DFT results

[BEEF-vdW] orthorhombic Na2PbI4 in Imma: formation energy = -1.17 eV/atom
[DFT-PBEsol] tetragonal K2Mg2SbBi in P4mm (remark: doubtful): static dielectric constant ε_0 = 14.1
[DFT-r2SCAN] triclinic Li4SiGeS6 in P1: m_e* = 1.30 mₑ
[HSE12s] Sc3CoGa3Ge2 in P-62m: calculated energy gap = 0.00 eV
[DFT-HSE06] tetragonal Ti4CoCu3 in I4mm, +1.6% biaxial strain in the (001) plane: V/N = 14.1 Å³ per atom
[rVV10] C5H6N2O5 in P-1, -1.2% biaxial strain in the (001) plane: m_h* (harmonic average over directions) = 2.233 mₑ, E_strain = 0.314 meV atom⁻¹, half-trace of the in-plane stress tensor (compression negative) = -0.435 GPa
[optB86b-vdW] trigonal SnReS4 in P3m1: formation energy = -0.39 eV/atom
[SevenNet-l3i5 (machine-learned potential)] tetragonal UAu2Si2 in I4/mmm: V/N = 18.6 Å³ per atom
[r2SCAN+D3(BJ)] triclinic C6H6N2O2Te in P-1, -1% biaxial strain in the (001) plane: a-axis length = 4.844 Å, unit-cell edge length b = 6.110 Å, cell length c = 13.17 Å, calculated density = 2.301 g/cm3, nearest-neighbor distance averaged over all atoms = 1.184 Å, distance from oxygen to the closest atom in its first coordination shell = 0.991 Å
[B1WC] rhombohedral Ba3ZnSe4 in R-3c, +0.8% uniaxial strain along [0001]: calculated energy gap = 2.69 eV
[HSE06+D3(BJ)] orthorhombic W3ZrS6Te2 in Imm2, +2% uniaxial strain along [001]: DOS within ~0.4 eV of E_F = 0.226 states/eV per atom, E_strain = 4.697 meV atom⁻¹, tension-positive uniaxial stress = 3.812 GPa
[DFT-HSE06] orthorhombic MnPdP in Pmmn, spins up-up-down-down: calculated energy gap = 0.00 eV